First-principles data

According to optB88-vdW//rev-vdW-DF2, atomic Si adsorbed on Si-terminated TiSi(210) (axes b < c < a) (remark: the same calculation in rev-vdW-DF2 missed its lab check) has an energy of formation from SiH4(g) and H2(g) of 0.14 eV.
According to r²SCAN, an O atom (of a hydroxyl; neighbours Ga at 1.90 Å (which has 4 O), Zn at 2.07 Å (5 O), In at 2.52 Å (5 O); H at 0.972 Å; 0.97 Å from the defect) at interstitial H (charge -1; as a hydroxyl; nearest metals Ga at 2.5 Å, Zn at 2.5 Å, Ga at 2.9 Å, Zn at 2.9 Å and Zn at 3.2 Å) in low-density amorphous InGaZnO4 (4.75 g/cm³) (remark: not checked against measurements; a learned potential made the glass; metals trap two of the electrons, and in HSE06 such forms are almost never as stable as charge +1; includes a lasting rearrangement of the glass; without the cell's charged background, about 0.2 eV higher per unit of positive charge; with the core hole its sign may differ) has an initial-state ΔBE(O 1s) vs. the O mean in the defect-free film of 0.69 eV and an O 1s binding energy shift without final-state effects, relative to the same atom in the absence of the defect of 0.79 eV.